DFT results

crystal	case	functional	remark	Arrhenius Ea of the reaction from the adsorbed state at 250 °C [eV]	log10(A / s⁻¹) for the reaction from the adsorbed state at 250 °C	base-10 logarithm of the unimolecular rate constant from the adsorbed state in s⁻¹ at 250 °C	decadic logarithm of the reverse reaction rate constant, k in s⁻¹, at 250 °C	log10 of the one-way (forward) rate per site in s⁻¹ at 250 °C, with no reverse reaction
amorphous HfO2 surface bearing 6.7 OH groups per nm²	reaction [C2H2N3]* + HfCl4 → Cl* + [C2H2N3]HfCl3* at a full inhibitor layer of 1,2,4-triazole (bound by triazole + OH* → C2H2N3* + H2O; 4.2 per nm²), supercell area 1.19 nm², p_gas = 10 Pa	transition-state theory on r2SCAN+rVV10	not checked against measurements; from a constrained structure, not a true saddle; one patch of a glass that a learned potential made; with estimated vibrations	0.42	13.1	9.0	8.7	4.1